First-principles data

compound  symmetry  system  theory  computed direct band gap [eV]  measured
Si3GeO8  C2, #5  -  HSE06@PBE  6.738  -
RbNbO3  Amm2, #38  constrained to the KNbO3 lattice  GW (G0W0 from PBE)  3.817  -
cubic CsPbBr3  Pm-3m  -  HSE06 hybrid DFT  2.331  -
GeSi2O6  C222  +3.6% biaxial strain in the (100) plane  PW91  4.236  -
zinc-blende InAs  -  -  PBE0  0.754  band gap 0.36 eV (sphalerite, at Γ)
ScAlO3  R-3c, #167  -  GW (G0W0 from PBEsol)  6.423  -
CaSnO3  Pm-3m, #221  constrained to the CaTiO3 lattice  DFT (PBEsol)  4.807  -
Ga4Al2P5As  Pmm2, #25  under uniaxial strain of -1.5% in the [010] direction, other dimensions fixed  PBE0@PBE  2.767  -
ScGaBi2O6  R3, #146  uniaxial strain ∥ [11-20]: -0.8%  DFT-LDA  2.977  -
In2AlP2As  P3m1, #156  constrained to the Ga2AlP2As lattice  PBE0@PBE  2.738  -
CaCdSi2O6  C2/c, #15  -  LAK  4.896  -
PBr3  P63, #173  -  rev-vdW-DF2  2.892  -